Calculated properties

According to DD-r2SCAN, the point defect F_{i} in GaN (gallium(III) nitride) (overall spin moment 1 μB when the defect charge is 0, 0 μB when it is -1) (remark: one charge is never the lowest (negative U); such barriers missed their lab check, and real ones can be far lower) has a classical thermal barrier for electron capture from the 1D configuration-coordinate model, starting charge state 0 of 0.25 eV. At the HISS level, the point defect Re_{Hf} in monoclinic hafnium dioxide (overall spin moment 1 μB when the defect charge is -4, 0 μB when it is -5) (remark: an unsure charge correction; such barriers missed their lab check, and real ones can be far lower) shows a classical thermal barrier for electron capture from the 1D configuration-coordinate model, starting charge state -4 of 0.01 eV and an electron capture barrier from Marcus theory (initial charge state -4) of 0.01 eV.